orthorhombic AgCa<sub>3</sub>Ga (space group Cmcm) / r²SCAN / colour CIELAB (L*): 82 / colour CIELAB (a*): 3 / colour CIELAB (b*): 20 / colour CIELAB (C*): 20
hexagonal O<sub>3</sub>PtRa (space group P6<sub>3</sub>mc) / r²SCAN / distance to the next valence band: 0.00 eV
monoclinic Cs<sub>3</sub>La<sub>2</sub>S<sub>6</sub>U (space group C2/m) / HSE / theoretical band gap: 0.91 eV
TiFe2Pd6 (space group Fmmm) / r²SCAN / electrons per atom (filled shells, Ti 3d): 2.7 / band centre from the Fermi level (filled shells, Ti 3d): -2.86 eV / electrons per atom (filled shells, Fe 3d): 6.4 / band centre from the Fermi level (filled shells, Fe 3d): -3.91 eV / electrons per atom (filled shells, Pd 4d): 9.3 / band centre from the Fermi level (filled shells, Pd 4d): -3.21 eV
CoGaO3 (space group R-3) / r²SCAN+U / electrons per atom (filled shells, Co 3d): 7.1 / band centre from the valence band top (filled shells, Co 3d): -1.89 eV / electrons per atom (filled shells, Ga 4s): 0.5 / band centre from the valence band top (filled shells, Ga 4s): -6.07 eV / electrons per atom (filled shells, Ga 4p): 0.7 / band centre from the valence band top (filled shells, Ga 4p): -4.29 eV
rhombohedral Co<sub>2</sub>CuLa (space group R-3m) / r²SCAN / width of hyperbolic range: 0.00 eV / mean interband ε2 from 800 to 2500 nm: 38
CsRbTlBr3 (space group P21/m) / r²SCAN+rVV10 / nearest neighbours (Tl–Br): 3.19 Å / nearest neighbours (Rb–Br): 3.40 Å / nearest neighbours (Cs–Br): 3.62 Å
orthorhombic Ce<sub>2</sub>CsSe<sub>6</sub> (space group Immm) / r²SCAN+rVV10 / band centre from the Fermi level (filled shells, Se 4p): -2.75 eV